Calculations on Zn5MgO6 (space group R3, No. 146) (4 GPa) with HSE06@PBE yield a theoretical minimum vertical band gap of 2.962 eV.